Calculated properties

formula & space group & method & elastic constant C33 [GPa] & elastic constant C44 [GPa] & Poisson's ratio ν_H in the Hill approximation & isotropic aggregate V_P [km s⁻¹] & v_t (polycrystal) [km s⁻¹] & Debye temperature Θ_D from the average sound velocity [K] \\
\hline
hafnium zirconium oxide Hf5ZrO3 & #146 & PBEsol & 316.7 & 112.4 & 0.264 & 5.094 & 2.885 & 386.0 \\
mercury zinc sulfide Hg2Zn5S7 & #160 & PBEsol & 138.6 & 22.77 & 0.334 & 4.432 & 2.214 & 268.7 \\
AgAlSiO4 & #82 & r²SCAN & 122.7 & 37.36 & 0.328 & 5.801 & 2.933 & 410.5 \\
lithium aluminum diselenide (LiAlSe2) & #122 & AM05 & 49.82 & 26.06 & 0.302 & 4.206 & 2.240 & 260.1 \\